First-principles data

r2SCAN+rVV10 run on CoCl2(10-14) with one added CoCl2 unit, reaction Co* + Cl* + C2H6(g) → Co(C2H5)* + HCl(g) at the added Co atom (originally bonded to 4 Cl), 1.49 nm² cell (remark: not checked against measurements; another spin state is close in energy) finished: reaction energy of the ligand's uptake = 1.63 eV
rev-vdW-DF2//r2SCAN+rVV10 run on amorphous SiO2 (1.4 free OH per nm²), reaction Si(CF3COO)2* + CF3COOH(g) → Si(CF3COO)3* + H* (on O) at a top Si atom (originally bonded to 4 O), 1.45 nm² cell (remark: not checked against measurements; a state may be metastable; another Si also takes a fifth neighbour, which the equation doesn't show; one patch of a glass that a learned potential made; the site is in a strained three-membered ring; the surface is metastable, as it has a lower form) finished: reaction energy of the ligand's uptake = -0.29 eV
rev-vdW-DF2//r2SCAN+rVV10 run on ScF3(100) at its sixfold site, reaction Sc* + F* + HBr(g) → ScBr* + HF(g) at a top Sc atom (originally bonded to 6 F), 1.62 nm² cell (remark: not checked against measurements) finished: reaction energy of the ligand's uptake = 0.08 eV
ωB97M-V//r2SCAN+rVV10 run on (111) facet of CdF2, reaction CdBr* + F* + HBr(g) → CdBr2* + HF(g) at a top Cd atom (originally bonded to 7 F), 1.50 nm² cell (remark: not checked against measurements) finished: reaction energy of the ligand's uptake = -0.94 eV
r2SCAN+rVV10 run on (100) crystal plane of beta-phase ZrF4, as a surface, reaction Zr(tfac)3* + F* + Htfac(g) → Zr(tfac)4* + HF(g) (tfac = trifluoroacetylacetonate) at a top Zr atom (originally bonded to 6 F), 1.54 nm² cell (remark: not checked against measurements; a state may be metastable; crowded by its periodic images) finished: reaction energy of the ligand's uptake = 0.89 eV
ωB97M-V//r2SCAN+rVV10 run on (10-14) facet of MnCl2, reaction Mn* + Cl* + C2H6(g) → Mn(C2H5)* + HCl(g) at a top Mn atom (originally bonded to 5 Cl), 1.58 nm² cell (remark: not checked against measurements) finished: reaction energy of the ligand's uptake = 2.70 eV
RPBE//r2SCAN+rVV10 run on In2O3(111) (bixbyite, Ia-3, fluorinated surface, 3.4 F/nm²), reaction In(OH)* + F* + H2O(g) → In(OH)2* + HF(g) at a top In atom (originally bonded to 3 O and 3 F), 1.78 nm² cell (remark: not checked against measurements) finished: reaction energy of the ligand's uptake = 0.28 eV
HSE06-D3(BJ)//r2SCAN+rVV10 run on (010) facet of YF3, reaction YI* + F* + SiI4(g) → YI2* + SiFI3(g) at a top Y atom (originally bonded to 8 F), 1.66 nm² cell (remark: not checked against measurements) finished: reaction energy of the ligand's uptake = -0.43 eV
rev-vdW-DF2//r2SCAN+rVV10 run on fluorinated rutile SnO2(110), with 9.3 F per nm², reaction Sn* + F* + CF3COOH(g) → Sn(CF3COO)* + HF(g) at a top Sn atom (originally bonded to 5 O and 1 F), 1.29 nm² cell (remark: not checked against measurements; sensitive to the slab's thickness) finished: reaction energy of the ligand's uptake = 0.11 eV
HSE06-D3(BJ)//r2SCAN+rVV10 run on FeF3(01-12) (5-fold-coordinated site), reaction Fe(acac)2* + F* + Hacac(g) → Fe(acac)3* + HF(g) at a top Fe atom (originally bonded to 5 F), 1.33 nm² cell (remark: not checked against measurements; a state may be metastable; crowded by its periodic images) finished: reaction energy of the ligand's uptake = 1.37 eV
RPBE//r2SCAN+rVV10 run on clean MgO(100), reaction MgCl2(NMe3)* + NMe3(g) → MgCl2(NMe3)2* at a top Mg atom (originally bonded to 5 O), 1.41 nm² cell (remark: not checked against measurements; a state may be metastable) finished: reaction energy of the ligand's uptake = 0.36 eV
RPBE//r2SCAN+rVV10 run on CuCl2(001), reaction Cu* + Cl* + CF3COOH(g) → Cu(CF3COO)* + HCl(g) at a top Cu atom (originally bonded to 4 Cl), 1.67 nm² cell (remark: not checked against measurements; a lower magnetic state may exist; its electronic state is in doubt) finished: reaction energy of the ligand's uptake = 1.18 eV
ωB97M-V//r2SCAN+rVV10 run on alpha-AlF3 (01-12) slab with one surplus AlF3 formula unit on the surface, reaction Al(NH2)2* + F* + NH3(g) → Al(NH2)3* + HF(g) at the added Al atom (originally bonded to 5 F), 1.92 nm² cell (remark: not checked against measurements) finished: reaction energy of the ligand's uptake = 0.59 eV
ωB97M-V//r2SCAN+rVV10 run on amorphous ZrF4, reaction Zr* + NH3(g) → Zr(NH3)* at a top Zr atom (originally bonded to 6 F), 1.39 nm² cell (remark: not checked against measurements; one site of one small amorphous model) finished: reaction energy of the ligand's uptake = -1.46 eV
HSE06-D3(BJ)//r2SCAN+rVV10 run on fluorinated α-Al2O3(0001) with 10.2 F/nm², reaction Al(OH)* + F* + H2O(g) → Al(OH)2* + HF(g) at a top Al atom (originally bonded to 3 F and 3 O), in a rebuilt form of the surface, 1.37 nm² cell (remark: not checked against measurements; the surface has many rebuilt forms, and lower ones may exist) finished: reaction energy of the ligand's uptake = 0.04 eV
r2SCAN+rVV10 run on (001) facet of SnF4, reaction Sn(CF3COO)* + F* + CF3COOH(g) → Sn(CF3COO)2* + HF(g) at a top Sn atom (originally bonded to 6 F), 1.65 nm² cell (remark: not checked against measurements; a state may be metastable) finished: reaction energy of the ligand's uptake = 0.44 eV
RPBE//r2SCAN+rVV10 run on GaF3(01-12) carrying one additional GaF3 formula unit, reaction Ga* + TMEDA(g) → Ga(TMEDA)* (TMEDA = tetramethylethylenediamine) at the added Ga atom (originally bonded to 6 F), 2.01 nm² cell (remark: not checked against measurements) finished: reaction energy of the ligand's uptake = -1.97 eV
r2SCAN+rVV10 run on fluorinated monoclinic ZrO2(-111), with 18.0 F per nm², reaction Zr(hfac)2* + F* + Hhfac(g) → Zr(hfac)3* + HF(g) at a top Zr atom (originally bonded to 6 F; already out on the surface, 6.4 Å from its lattice site), in a rebuilt form of the surface, 1.33 nm² cell (remark: not checked against measurements; crowded by its periodic images; the surface has many rebuilt forms, and lower ones may exist; the surface is metastable, as it has a lower form) finished: reaction energy of the ligand's uptake = 0.08 eV
HSE06-D3(BJ)//r2SCAN+rVV10 run on ZnF2(110) carrying one additional ZnF2 formula unit, reaction Zn* + F* + HBr(g) → ZnBr* + HF(g) at the added Zn atom (originally bonded to 5 F), 1.65 nm² cell (remark: not checked against measurements) finished: reaction energy of the ligand's uptake = -0.73 eV
HSE06-D3(BJ)//r2SCAN+rVV10 run on (110) facet of CuCl, reaction Cu(N2H4)* + N2H4(g) → Cu(N2H4)2* at a top Cu atom (originally bonded to 3 Cl), 1.60 nm² cell (remark: not checked against measurements; the whole slab distorted, so it may not be the real surface) finished: reaction energy of the ligand's uptake = -1.10 eV
ωB97M-V//r2SCAN+rVV10 run on (111) facet of SrF2, reaction Sr* + NH3(g) → Sr(NH3)* at a top Sr atom (originally bonded to 7 F), 1.29 nm² cell (remark: not checked against measurements) finished: reaction energy of the ligand's uptake = -0.54 eV
RPBE//r2SCAN+rVV10 run on (01-12) facet of InF3, reaction In* + PEt3(g) → In(PEt3)* at a top In atom (originally bonded to 6 F), 1.17 nm² cell (remark: not checked against measurements) finished: reaction energy of the ligand's uptake = -0.35 eV
rev-vdW-DF2//r2SCAN+rVV10 run on bare rutile TiO2(110), reaction Ti(dmae)* + Hdmae(g) → Ti(dmae)2* + H* (on O) (dmae = 2-dimethylaminoethoxide) at a top Ti atom (originally bonded to 5 O), 1.15 nm² cell (remark: not checked against measurements; a state may be metastable; crowded by its periodic images; sensitive to the slab's thickness) finished: reaction energy of the ligand's uptake = -0.35 eV
RPBE//r2SCAN+rVV10 run on (110) facet of NiF2, reaction Ni* + F* + SiH4(g) → NiH* + SiH3F(g) at a top Ni atom (originally bonded to 5 F), 1.20 nm² cell (remark: not checked against measurements) finished: reaction energy of the ligand's uptake = -0.55 eV